DFT results

At the MEAM (force field) level, the (110) surface of MnFeNi2 [Pmmm] (6.3 Å film) shows a surface energy per unit area of 1.7 J/m2. At the PBE level, a neutral Pt<sub>Te</sub> center in PtTe [R-3m, no. 166] (28-atom simulation cell, Pt-rich chemical potentials) (remark: doubtful: it includes the strain energy of another functional's geometry) shows a formation energy E<sub>f</sub> of 1.1 eV. At the PBE level, Mg<sub>2</sub>ZnO<sub>3</sub> [Cmc2<sub>1</sub>, no. 36] shows an average distance from Mg to its 4 nearest neighbors of 1.988 angstrom. According to PBEsol, a neutral O interstitial in wurtzite AlN [P63mc] (36-atom cell) has a calculated largest spacing between adjacent energy levels near the Fermi level of 3.681 eV and a calculated energy of the lowest unoccupied state relative to the highest occupied state of 3.681 eV. Experiment gives undoped AlN (2H, P63mc) a band gap of 6.2 eV (300 K).